Calculated properties

| Crystal | System | Functional | Remark | ¹⁷⁷Hf isotropic hyperfine parameter a<sub>iso</sub> [MHz] | ¹⁷⁷Hf dipolar HFC A<sub>dip</sub> (A∥ = A<sub>iso</sub> + 2A_dip) [MHz] |
|---|---|---|---|---|---|
| monoclinic hafnium dioxide | fluorine–vacancy defect pair (FO–VO), charge -2, spin 1/2, on the O site with 4 Hf at a mean 2.20 Å and the O site with 3 Hf at a mean 2.08 Å, about C1 symmetry, nucleus: Hf with 6 O at 2.13 to 2.32 Å, 3.17 Å from the atom with the most spin | DD-PBE0 on HSE06 geometries | hardly checked against measurements for such a metal; the orbital term is left out, and may be large; the isotropic part lacks core polarization | 87.0 | 7.67 |